First-principles data

Formula; Symmetry; Case; Theory; Result
MoCu₂Cl₆; R-3, No. 148; two-dimensional structure, 1L nanosheet; r²SCAN+D3(BJ); ΔHf -0.85 eV per atom
Sc₄Sr₂S₅O₃; Amm2, No. 38; -; DFT (r2SCAN); "ρ 3.634 g cm⁻³; mean nearest-neighbor separation 2.337 Å; a-axis lattice constant 12.06 Å; cell parameter along the b axis 3.560 Å; c-axis lattice parameter 11.98 Å; mean interatomic distance between oxygen and its 2 nearest neighbouring atoms 2.119 Å"